Simulation summary

## freestanding ZrO2 membrane with (101) faces and 5 cation layers, derived from the polar oIII polymorph (Pca2_1), polar axis c, bare
r²SCAN+rVV10 results
remark: not checked against measurements; it may have no barrier to the lower form; only metastable
vacuum level at the polarization's positive face minus that at its negative face: -1.39 eV

## freestanding HfO2 membrane with (101) faces and 4 cation layers, derived from the polar oIII polymorph (Pca2_1), polar axis c, bare
LDA on r²SCAN+rVV10 geometries results
remark: not checked against measurements; it may have no barrier to the lower form; only metastable
vacuum level at the polarization's positive face minus that at its negative face: -1.04 eV

## a free-standing (101) film of 8 cation layers cut from polar orthorhombic (Pca21) Hf0.5Zr0.5O2, polar axis c, Hf and Zr in alternate planes, with 3 H2O taken up on each face and 1 × (H⁺ taken off on the positive face and H⁺ added on the negative face) per 37 Å² cell
PBEsol on r²SCAN+rVV10 geometries results
remark: not checked against measurements; sensitive to the arrangement of H
vacuum level at the polarization's positive face minus that at its negative face: -0.03 eV